(101) face of alpha-cristobalite (SiO2) bearing 4.9 silicon-bonded CH3 groups per square nanometer, C atom (in C4F6; bonded to 2 C and F) of reacted hexafluorobutadiene (turned into C5H3F6 (with CH3 from the slab, on Si)), surface coverage 0.61 nm⁻² by PBEsol ΔSCF on r2SCAN+rVV10 geometries (remark: its lab check passed, but had no case like this; other products may be lower) → core-level C 1s binding energy (from the vacuum level of the adsorbate-free surface, calibrated to one measured line) 292.51 eV
hydroxylated monoclinic HfO2(-111) surface (2.3 terminal OH/nm², 2.3 bridging OH/nm²), C atom (in C8H13HfO; bonded to 3 H and O) of the adsorbed product of the step O-H* + Hf(MeCp)2Me(OMe) → O-Hf(MeCp)Me(OMe)* + MeCpH, surface coverage 0.76 nm⁻² by r2SCAN ΔSCF on r2SCAN+rVV10 geometries (remark: its lab check passed, but had no case like this; the product may have lower forms) → core-level C 1s binding energy (from the vacuum level of the adsorbate-free surface, calibrated to one measured line) 291.35 eV
bare Ru(0001), C atom (in CH3; bonded to 3 H, and to 3 Ru of the surface) of reacted SiMe3(NHSiMe3) (split into C5H16NSi2 (on Ru) and CH3 (on Ru)), coverage 0.99 per nm² by RPBE ΔSCF on r2SCAN+rVV10 geometries (remark: its lab check passed, but had no case like this; other products may be lower) → core-level C 1s binding energy (from the Fermi level, calibrated to one measured line) 284.58 eV
half-monolayer (2×1) phase of O in triply coordinated sites on Mo(110), C atom (in CH3O; bonded to 3 H and O) of reacted SiMe3(OMe) (split into C3H9Si (on O) and CH3O (on Mo)), surface coverage 0.89 nm⁻² by RPBE ΔSCF on r2SCAN+rVV10 geometries (remark: its lab check passed, but had no case like this; other products may be lower) → core-level C 1s binding energy (from the Fermi level, calibrated to one measured line) 286.14 eV
hydroxylated α-Al2O3(0001) (15.3 bridging OH/nm²), C atom (in C2H5S; bonded to 2 H, C and S) of the adsorbed product of the step OH* + EtSH → SEt* + H2O, surface coverage 0.73 nm⁻² by HSE06 ΔSCF on r2SCAN+rVV10 geometries (remark: its lab check passed, but had no case like this; the product may have lower forms) → core-level C 1s binding energy (from the vacuum level of the adsorbate-free surface, calibrated to one measured line) 289.19 eV